Calculated properties

(001) Zr5C4N surface in Immm, 16.4 Å thick film by r²SCAN -> mean NN distance 2.272 angstrom, slab thickness between the outermost nuclei 14.67 angstrom, shortest interatomic distance d_min 2.204 angstrom
YHSe2, neutral Y vacancy (V_{Y}) in a sheet, 32-atom simulation cell by HSE (remark: doubtful) -> valence band maximum below the vacuum level 5.24 eV